Calculated properties

DFT-r2SCAN run on monoclinic AgNa₂P₄O₁₂ (space group C2/c, #15) finished: minimum P–O interatomic distance = 1.48 angstrom, minimum Ag–O interatomic distance = 2.12 angstrom, minimum Na–O interatomic distance = 2.26 angstrom
r²SCAN+rVV10 run on rhombohedral GaScTl₂I₆ (space group R3, #146) finished: minimum Sc–I interatomic distance = 2.88 angstrom, minimum Ga–I interatomic distance = 3.14 angstrom, minimum Tl–I interatomic distance = 3.47 angstrom
DFT-r2SCAN run on orthorhombic MgLa₂H₈ (space group Immm, #71) finished: minimum Mg–H interatomic distance = 1.98 angstrom, first-neighbor distance r(H–H) = 2.27 angstrom, minimum La–H interatomic distance = 2.36 angstrom
DFT-r2SCAN run on tetragonal Sn₂Y₂Sr₂S (space group I4/mmm, #139) finished: minimum Y–S interatomic distance = 2.58 angstrom, minimum Sr–S interatomic distance = 3.04 angstrom, minimum Y–Sn interatomic distance = 3.34 angstrom
DFT-r2SCAN run on rhombohedral SnAl₆Ga₁₂ (space group R3̄m, #166) finished: first-neighbor distance r(Ga–Ga) = 2.68 angstrom, minimum Ga–Al interatomic distance = 2.70 angstrom, minimum Ga–Sn interatomic distance = 2.82 angstrom
DFT-r2SCAN run on tetragonal AlHfSc₂ (space group P4/mmm, #123) finished: minimum Sc–Al interatomic distance = 2.97 angstrom, minimum Sc–Hf interatomic distance = 3.17 angstrom
r²SCAN+rVV10 run on monoclinic U₂PaK₂S₆ (space group C2/m, #12) finished: minimum Pa–S interatomic distance = 2.74 angstrom, minimum U–S interatomic distance = 2.80 angstrom, minimum K–S interatomic distance = 3.20 angstrom
r²SCAN+rVV10 run on hexagonal Zn₂CuRhBa₄ (space group P6̄m2, #187) finished: minimum Cu–Zn interatomic distance = 2.58 angstrom, minimum Rh–Zn interatomic distance = 2.58 angstrom, minimum Ba–Rh interatomic distance = 3.31 angstrom, minimum Ba–Zn interatomic distance = 3.31 angstrom
r²SCAN+rVV10 run on monoclinic CdTlKBr₄ (space group P2₁/m, #11) finished: minimum Cd–Br interatomic distance = 2.57 angstrom, minimum Tl–Br interatomic distance = 3.28 angstrom, minimum K–Br interatomic distance = 3.30 angstrom
DFT-r2SCAN run on hexagonal LuHPo (space group P6̄m2, #187) finished: minimum Lu–H interatomic distance = 2.30 angstrom, minimum Lu–Po interatomic distance = 3.14 angstrom
DFT-r2SCAN run on monoclinic NiY₃Si₃ (space group C2/m, #12) finished: minimum Ni–Si interatomic distance = 2.38 angstrom, first-neighbor distance r(Si–Si) = 2.49 angstrom, minimum Y–Si interatomic distance = 2.92 angstrom
r²SCAN+rVV10 run on monoclinic AgCs₄Br₂Cl (space group P2/m, #10) finished: minimum Cs–Cl interatomic distance = 3.53 angstrom, minimum Cs–Br interatomic distance = 3.56 angstrom, minimum Cs–Ag interatomic distance = 3.63 angstrom
r²SCAN+U run on monoclinic UPb₂KCl₈ (space group P2/m, #10) finished: minimum U–Cl interatomic distance = 2.77 angstrom, minimum Pb–Cl interatomic distance = 2.81 angstrom, minimum K–Cl interatomic distance = 3.06 angstrom
r²SCAN+rVV10 run on monoclinic C₆H₁₄N₂O₉ (space group C2/c, #15) finished: minimum H–O interatomic distance = 0.98 angstrom, minimum H–N interatomic distance = 1.03 angstrom, minimum C–H interatomic distance = 1.09 angstrom, minimum C–O interatomic distance = 1.21 angstrom
r²SCAN+rVV10 run on monoclinic UEr₂Cs₂S₆ (space group C2/m, #12) finished: minimum U–S interatomic distance = 2.71 angstrom, minimum Er–S interatomic distance = 2.72 angstrom, minimum Cs–S interatomic distance = 3.48 angstrom
DFT-r2SCAN run on orthorhombic PtRu (space group Pmmn, #59) finished: minimum Ru–Pt interatomic distance = 2.65 angstrom
r²SCAN+rVV10 run on tetragonal C₈H₂₄N₄P₄ (space group I4₁/a, #88) finished: minimum C–H interatomic distance = 1.09 angstrom, minimum P–N interatomic distance = 1.59 angstrom
DFT-r2SCAN run on hexagonal Ga₃Co₂Ti₃ (space group P6̄2m, #189) finished: minimum Ti–Co interatomic distance = 2.49 angstrom, minimum Co–Ga interatomic distance = 2.60 angstrom
DFT-r2SCAN run on trigonal FeMnV (space group P3m1, #156) finished: minimum V–Fe interatomic distance = 2.47 angstrom, minimum V–Mn interatomic distance = 2.50 angstrom, first-neighbor distance r(Fe–Fe) = 2.52 angstrom, minimum Mn–Fe interatomic distance = 2.53 angstrom
DFT-r2SCAN run on monoclinic Cu₃Pd₂ (space group C2/m, #12) finished: minimum Pd–Cu interatomic distance = 2.57 angstrom
r²SCAN+U run on TmYCr2O8 (space group F222) finished: minimum Cr–O interatomic distance = 1.69 angstrom, minimum Tm–O interatomic distance = 2.27 angstrom, minimum Y–O interatomic distance = 2.29 angstrom
r²SCAN+rVV10 run on tetragonal EuFrCl₃ (space group I4/mcm, #140) finished: minimum Eu–Cl interatomic distance = 2.81 angstrom, minimum Fr–Cl interatomic distance = 3.62 angstrom
r²SCAN+U run on trigonal PuInPbBr₆ (space group P3̄1c, #163) finished: minimum Pu–Br interatomic distance = 2.89 angstrom, minimum Pb–Br interatomic distance = 3.04 angstrom, minimum In–Br interatomic distance = 3.31 angstrom
DFT-r2SCAN run on orthorhombic LiCu₂BP₂O₁₀H₂ (space group P2₁2₁2₁, #19) finished: minimum H–O interatomic distance = 0.98 angstrom, minimum B–O interatomic distance = 1.46 angstrom, minimum P–O interatomic distance = 1.53 angstrom, minimum Cu–O interatomic distance = 1.91 angstrom, minimum Li–O interatomic distance = 1.91 angstrom